Br2 adsorbed on bare Si(100), with buckled dimers (p(2×2)), coverage 0.85 per nm², reacted: split into 2 × Br (on Si), 1 Br-Br bond opened by HSE06-D3//r2SCAN+rVV10 (remark: the same calculation in r2SCAN+rVV10 missed its lab check) → reactive adsorption energy E_ads vs. gas-phase adsorbate (more negative = stronger binding) -4.96 eV
CF3COOH adsorbed on dried amorphous SiO2, with strained, exposed Si and 1.4 free OH per nm², coverage 0.69 per nm², reacted: split into C2O2F3 (on Si) and H (on O), 1 O-H bond opened by rev-vdW-DF2//r2SCAN+rVV10 (remark: the same calculation in r2SCAN+rVV10 missed its lab check; one small patch, and a learned potential made the glass; the surface is metastable, as it has a lower form; other products may be lower) → reactive adsorption energy E_ads vs. gas-phase adsorbate (more negative = stronger binding) -2.04 eV
NF3 on the hydroxylated (-111) facet of monoclinic-phase HfO2 bearing both terminal (2.3 nm⁻²) and bridging (2.3 nm⁻²) OH, coverage 0.76 per nm², reacted: split into NF (on O) and 2 × F (on Hf), 2 F-N bonds opened by ωB97M-V//r2SCAN+rVV10 (remark: not checked against measurements; other products may be lower) → reactive adsorption energy E_ads vs. gas-phase adsorbate (more negative = stronger binding) -4.28 eV